Calculations on Li2Ni19Si6O32 (R3m) with r2SCAN yield a highest magnetic moment on any atom of 1.67 μ_B, a magnetisation μ0M of 0.04 T and an energy advantage of parallel spin alignment over the best alternative arrangement of -91 meV per magnetic atom.
With r2SCAN+U, we obtain for Ta5V7O24 (Pm) (remark: the magnetic order is undecided) a highest magnetic moment on any atom of 1.53 μ_B, a magnetisation μ0M of 0.00 T and an energy advantage of parallel spin alignment over the best alternative arrangement of 0.0 meV per magnetic atom.
With r2SCANh, we obtain for MnW6O12 (R-3) a highest magnetic moment on any atom of 4.19 μ_B, a magnetisation μ0M of 0.00 T and an energy advantage of parallel spin alignment over the best alternative arrangement of -2 meV per magnetic atom.
With r2SCAN, we obtain for AgBi2Cu3O7 (P2/m) (remark: the magnetic order is undecided) a highest magnetic moment on any atom of 0.51 μ_B, a magnetisation μ0M of 0.05 T and a Fermi-level spin polarization magnitude of 46 %.
Calculations on RuVO4 (Pc) with r2SCAN yield a highest magnetic moment on any atom of 0.44 μ_B, a magnetisation μ0M of 0.00 T, a Fermi-level spin polarization magnitude of 0.00 % and an energy advantage of parallel spin alignment over the best alternative arrangement of -11.8 meV per magnetic atom.
Calculations on GdAlWO6 (Pna21) with r2SCAN (remark: the magnetic order is undecided) yield a highest magnetic moment on any atom of 6.87 μ_B, a magnetisation μ0M of 0.00 T and an energy advantage of parallel spin alignment over the best alternative arrangement of -1 meV per magnetic atom.
Calculations on Hg2Ni3WO8 (P4332) with r2SCAN+U (remark: the magnetic order is undecided) yield a highest magnetic moment on any atom of 1.68 μ_B, a magnetisation μ0M of 0.14 T and an energy advantage of parallel spin alignment over the best alternative arrangement of 0.0 meV per magnetic atom.
With r2SCAN+U, we obtain for Ni6SiO8 (Fm-3m) a highest magnetic moment on any atom of 1.66 μ_B, a magnetisation μ0M of 0.00 T and an energy advantage of parallel spin alignment over the best alternative arrangement of -96 meV per magnetic atom.
Calculations on jacobsite (MnFe2O4) with r2SCAN+U yield a highest magnetic moment on any atom of 3.99 μ_B, a magnetisation μ0M of 0.75 T and an energy advantage of parallel spin alignment over the best alternative arrangement of -170 meV per magnetic atom. Experiment gives MnFe2O4 (Fd-3m) an ordered moment of 4.6 μB (spinel, powder, for Mn, 4.2 K, mean over tetrahedral A site, about 81% Mn, rest Fe, neutron diffraction) and a saturation magnetisation of 0.5 T (298 K).
Calculations on Cs2FeO4 (Pnma) with r2SCAN+U (remark: the magnetic order is undecided) yield a highest magnetic moment on any atom of 1.43 μ_B, a magnetisation μ0M of 0.16 T and an energy advantage of parallel spin alignment over the best alternative arrangement of 0.0 meV per magnetic atom.
Calculations on Mn2PdO6 (Pbcn) with r2SCAN+U yield a highest magnetic moment on any atom of 2.54 μ_B, a magnetisation μ0M of 0.00 T and an energy advantage of parallel spin alignment over the best alternative arrangement of -14 meV per magnetic atom.
With r2SCAN, we obtain for FeZn3 (Pm-3m) a highest magnetic moment on any atom of 2.55 μ_B, a magnetisation μ0M of 0.50 T, a Fermi-level spin polarization magnitude of 26 % and an energy advantage of parallel spin alignment over the best alternative arrangement of 39 meV per magnetic atom.
Calculations on gamma′-Fe4N (Pm-3m) with r2SCAN yield a highest magnetic moment on any atom of 3.12 μ_B, a magnetisation μ0M of 2.33 T, a Fermi-level spin polarization magnitude of 60 % and an energy advantage of parallel spin alignment over the best alternative arrangement of 272 meV per magnetic atom. In the lab, it shows an ordered moment of 2.01 μB (γ' antiperovskite, for Fe, face-centre site Fe II) and a saturation magnetisation of 1.89 T (cubic, 298 K).
With r2SCAN, we obtain for CrFeB8 (P21212) a highest magnetic moment on any atom of 0.83 μ_B, a magnetisation μ0M of 0.00 T, a Fermi-level spin polarization magnitude of 0.00 % and an energy advantage of parallel spin alignment over the best alternative arrangement of -15 meV per magnetic atom.
Calculations on AgMn2InSe4 (I-4) with r2SCAN+rVV10 yield a highest magnetic moment on any atom of 4.23 μ_B, a magnetisation μ0M of 0.00 T and an energy advantage of parallel spin alignment over the best alternative arrangement of -78 meV per magnetic atom.
With r2SCAN+U, we obtain for CrB4O6N (P63mc) a highest magnetic moment on any atom of 2.40 μ_B, a magnetisation μ0M of 0.00 T and an energy advantage of parallel spin alignment over the best alternative arrangement of -6 meV per magnetic atom.